{"formula": "gas-phase dissociative ionization e⁻ + Ru(CO)3(NCMe) → Ru(CO)2(NCMe)⁺ + CO + 2 e⁻", "case": "NCMe: acetonitrile", "xc": "B2GP-PLYP-D3(BJ)//ωB97X-D3(BJ)", "remark": "not checked against measurements", "thermochemical threshold at 0 K [eV]": 8.52}